Formula	Symmetry	Method	Remark	Formation energy referenced to the I4/m phases of Zr₄Al and Zr₄In [meV per atom]
Zr₈AlIn	#83	optB88-vdW	doubtful: it includes the strain energy of another functional's geometry	-8.195